Computed values

[PBEsol] monoclinic ordered AlAs0.75Sb0.25 in Cm, (010) plane strained biaxially by +3% (remark: doubtful): static dielectric constant = 13.0
[PET-OMat-S (machine-learned potential)] trigonal HfZrMoN3 in P3m1: elastic constant C44 = 177.0 GPa, highest zone-centre vibration of the computed cell = 543.2 cm⁻¹, Poisson's ratio (Hill average) = 0.338, longitudinal speed of sound in a polycrystal = 6.065 km/s, transverse speed of sound in a polycrystal = 3.000 km/s, elastic Debye temperature = 446.6 K
[MACE-MPA-0 (machine-learned potential)] MoSi2-type FeAl2 in I4/mmm: formation energy = -0.35 eV/atom; vs measured: FeAl2 (P-1): formation enthalpy = -18.9 kcal/mol (298 K)
[PBEsol] MnCo3 in P4/mmm, +1% biaxial strain in the (001) plane: lattice constant a = 2.809 Å, lattice constant c = 5.640 Å, density = 8.649 g/cm³, mean distance to the nearest neighbour = 2.426 Å, shortest distance from Co to its first shell of neighbours = 2.417 Å, longest distance from Co to its first shell of neighbours = 2.455 Å
[optB88-vdW] KLiH2Te2 in Pm, +1.6% uniaxial strain along [001], other dimensions held: hole mass (harmonic mean over directions) = 0.807 m_e
[r2SCAN] hexagonal Cd3B2Ge3C2 in P-6m2, under an applied pressure of 6 GPa: density of states within about 0.2 eV of the Fermi level = 0.301 states/eV per atom
[PBEsol] trigonal PbSiGe2 in P3m1: formation energy = 0.26 eV/atom
[r2SCAN] fcc iron: density = 7.644 g/cm³, mean distance to the nearest neighbour = 2.579 Å, lattice constant a = 3.647 Å, mean distance from the Fe site to its 12 nearest neighbours = 2.579 Å; vs measured: density = 7.65 g/cm³ (γ, fcc, high-temperature phase), a = 3.63 Å (γ, fcc, phase stable at 906-1401 C)